Calculated properties

rhombohedral BiI3(0001)/trigonal SrMg2N2(0001) was studied in r²SCAN+rVV10, where its work of separation equals 0.356 J/m², its shortest distance across equals 3.07 Å and its interface dipole equals 0.576 eV.

orthorhombic RuB2(001)/tetragonal K2MgH4(001), coincidence cell 2 was studied in r²SCAN+rVV10 (remark: this method failed a lab check: work of separation), where its work of separation equals 0.942 J/m².

hexagonal Mg(10-10)/monoclinic TaON(100) was studied in r²SCAN+rVV10 (remark: this method failed a lab check: work of separation), where its work of separation equals 1.62 J/m².

Within r²SCAN+rVV10, P41212 TeO2(101) on R-3c AlF3(10-11), fit 2 is found to have a work of separation of 0.894 J/m², a shortest distance across of 1.83 Å and an interface dipole of -3.45 eV.